DFT results

formula, space group, system, experiment, functional, vacuum work function [eV]
Ni2SnSb(100) surface, Pbcm, 7.9 Å thick, -, r2SCAN+rVV10, 4.70
vanadium(111) surface, Fd-3m, 9.9 Å thick, V (Im-3m): work function 4.3 eV (bulk), DFT-PBEsol, 4.59